DFT results

## Ru6HfGe4 (ruthenium hafnium germanide) (No. 187)
GGA-PBEsol results
formation energy: -0.24 eV per atom

## reidite (ZrSiO4) (I41/a)
HSE results
mean electron effective mass: 3.68 electron masses

## L21 Ni2CuSn, -0.75% uniaxial strain along [001]
r²SCAN results
calculated band gap: 0.00 eV

## Hf2SnO (Fdd2), at 4 GPa
r²SCAN results
lattice constant a: 5.656 Å
lattice constant b: 9.529 Å
lattice constant c: 10.50 Å
density: 11.54 g/cm³
mean distance to the nearest neighbour: 2.319 Å
shortest distance from Sn to its first shell of neighbours: 3.050 Å